Simulation summary

CaLaSi2 (#63), (001)-oriented surface, 6.6 Å thick film / r²SCAN+D3(BJ) / γ_surf 1.12 J/m2
ScAlN2 (#129), (110)-oriented surface, 10.8 Å thick film / PET-MAD-S 1.6 (machine-learned potential) / γ_surf 1.15 J/m2